DFT results

Q: What does r²SCAN+rVV10 give for Mo(NtBu)2(NMe2)2 adsorbed on amorphous Al2O3 with 7.2 OH per nm² (non-dissociative adsorption, θ = 0.45 nm⁻²) (remark: one small patch, and a learned potential made the glass; the surface is metastable, as it has a lower form; at best metastable, as a reacted form is lower in r2SCAN+rVV10; a bond of the surface opens)?
A: The d_min(N_ads-Al_surf) is 2.03 angstrom, the shortest O-H···N hydrogen bond length, from surface H to acceptor N is 1.87 angstrom, the largest Mo-N bond length change upon adsorption is 0.187 angstrom, the largest C-N bond length change upon adsorption is 0.045 angstrom and the largest C-H bond length change upon adsorption is 0.011 angstrom.

Task: estimate the r²SCAN+rVV10 result for EtNH2 adsorbed on bare NiAl(110) (non-dissociative adsorption, θ = 1.08 nm⁻²).
Answer: d_min(N_ads-Al_surf) 2.06 angstrom and largest C-N bond length change upon adsorption 0.020 angstrom